Calculated properties

Formula & Symmetry & Theory & Remark & Result \\
\hline
Sc4SbTe3 & Pm-3m & DFT-r2SCAN & - & shear modulus 36 GPa; Young's modulus 93 GPa \\
FeAlF5 & Immm & r2SCAN+U & - & density 3.57 g/cm³; energy above competing phases 16 meV/atom \\
MgNb2O6 & Pbcn & r2SCAN, quasi-harmonic to first order & - & mean linear thermal expansion at 300 K by r2SCAN 6.3 10⁻⁶/K; mean linear thermal expansion from 300 to 1000 K by r2SCAN 7.7 10⁻⁶/K; mean Grüneisen parameter at 300 K by r2SCAN 1.02; thermal pressure coefficient at 300 K by r2SCAN 2.75 MPa/K; thermal expansion along a at 300 K by r2SCAN 6.9 10⁻⁶/K; thermal expansion along b at 300 K by r2SCAN 6.2 10⁻⁶/K \\
Bi2Mg4O9 & P-3c1 & DFT-r2SCAN & - & formation energy -2.04 eV per atom \\
Ga3SiTe2 & R3m & r2SCAN+D4 & - & density 5.02 g/cm³; energy above competing phases 106 meV/atom; states at Fermi level 0.25 per eV per atom \\
Li2PdSn & F-43m & DFT-r2SCAN & - & net magnetic moment 0.00 μB per atom \\
Li2AgSb & F-43m & Meep, on r2SCAN with the gap of HSE06 & - & wire-grid extinction ratio at 365 nm 52.4 dB; wire-grid transmittance at 365 nm 56 % \\
C1b MgAgAs & - & DFT-r2SCAN & - & formation energy -0.26 eV per atom \\
GeB2Te(100) surface & I-42d & DFT-r2SCAN & may be polar & surface energy 0.90 J/m² \\
Sr3MgIrO6 & R-3c & DFT-r2SCAN & - & volume 13.5 Å³ per atom \\
AgZnSe2 & P-4m2 & r2SCAN, from the optical spectrum & - & plasma energy of the free electrons 2.49 eV \\
K2AgAlAs2 & Ibam & DFT-HSE06 & - & calculated band gap 1.37 eV \\